First-principles data

According to PET-OMat-S (machine-learned potential), Mn4CoTe6 (space group R-3) has a ΔHf of -0.15 eV atom⁻¹. According to rev-vdW-DF2, Mg5Zn2O7 (space group Immm) (remark: doubtful: it includes the strain energy of another functional's geometry) has a ΔHf of -2.54 eV atom⁻¹. According to GGA-PBEsol, Bi2Fe4O9 (space group Pbam) (remark: not the ground state; doubtful) has a ΔHf of -1.22 eV atom⁻¹. At the HSE level, Fe3RhCo2 (space group P4/mmm) (remark: doubtful: it includes the strain energy of another functional's geometry) shows a ΔHf of -0.45 eV atom⁻¹. According to HSE, SrRh2SiGe (space group P4/nmm) (remark: doubtful: it includes the strain energy of another functional's geometry) has a ΔHf of -0.90 eV atom⁻¹. At the HSE level, BaLaSi2 (space group Cmcm) (remark: doubtful: it includes the strain energy of another functional's geometry) shows a ΔHf of -0.65 eV atom⁻¹. At the PET-MAD-S 1.6 (machine-learned potential) level, Ba2Sr6Mg (space group Immm) shows a ΔHf of 0.03 eV atom⁻¹. According to MACE-MPA-0 (machine-learned potential), ZnTaNbN4 (space group Imma) has a ΔHf of -0.74 eV atom⁻¹.